Computed values

DD-RSH-CAM predicts that Cl_Te in zinc telluride (ZnTe) has a distance from the Cl atom to its nearest neighbour, Zn (charge +1) of 2.51 Å, a displacement of the Cl atom from the lattice site (charge +1) of 0.22 Å, a distance from the Cl atom to its nearest neighbour, Zn (charge -1) of 2.37 Å and a displacement of the Cl atom from the lattice site (charge -1) of 0.86 Å.